formula; space group; case; method; remark; result
GaSeBr; P21/m; -; r2SCAN+D3(BJ); -; lowest ω_opt(Γ) (< 0 if imaginary) 48.16 cm⁻¹
monoclinic FrCs₂K₃Br₆; C2/m; -; DFT-PBEsol; -; V/N 40.9 Å^3/atom
KRbGa2Te4; I422; -; DFT (LDA); -; formation energy per atom -0.69 eV per atom
tetragonal LaLu₂Zn; P4mm; -; N12; -; "electronic DOS in a window of about ±0.2 eV centered on the Fermi energy 1.127 states/eV per atom; average electron speed at the Fermi level 2.593 10⁵ m/s"
orthorhombic Ag₄Zn₂Ga; Cmmm; -; PET-OMat-S (machine-learned potential); -; V/N 17.7 Å^3/atom
rhombohedral ordered In₀.₂Ga₀.₈P₀.₂As₀.₈; R3m; -; DFT (r2SCAN); -; "density 5.152 g/cm3; average nearest-neighbour interatomic distance 2.458 Å; cell parameter a 4.036 Å; c 49.66 Å; average distance from the As site to its 4 nearest neighbors 2.479 Å"
cubic VAu₇; Fm3̄m; -; DFT-PBEsol; without LO-TO splitting; top zone-centre optical mode 179 cm⁻¹
rhombohedral Nb₂W₂O₁₁; R3̄m; -; r2SCAN+D3(BJ); -; formation energy per atom -2.52 eV per atom
rhombohedral Zn₃GaAlS₆; R3m; -; r2SCAN+D3(BJ); -; lowest ω_opt(Γ) (< 0 if imaginary) 41.91 cm⁻¹
trigonal In₅AlAs₂Sb₄; P3m1; -; DFT-PBEsol; -; lowest ω_opt(Γ) (< 0 if imaginary) 23.93 cm⁻¹
tetragonal CuInGa₄Se₈; P4̄2m; -; DFT (LDA); doubtful: it includes the strain energy of another functional's geometry; formation energy per atom -0.50 eV per atom
CsRbSrS2O8; R3m; on the lattice of CsRbSrSe2O8; DFT (r2SCAN); without LO-TO splitting; top zone-centre optical mode 1161 cm⁻¹
tetragonal Al₈NP₇; P4̄m2; -; DFT (r2SCAN); -; "cell parameter a 7.556 Å; c 5.301 Å; density 2.451 g/cm3; average nearest-neighbour interatomic distance 2.228 Å"
rock-salt GeC; Fm3̄m; -; PET-OMat-S (machine-learned potential); -; V/N 10.5 Å^3/atom
BaGa2Sb; P4mm; -; hybrid DFT (HSE06); -; lowest ω_opt(Γ) (< 0 if imaginary) 67.60 cm⁻¹
tetragonal BaLa₂Hg₃; P4/mmm; -; DFT (r2SCAN); -; electronic DOS in a window of about ±0.2 eV centered on the Fermi energy 0.929 states/eV per atom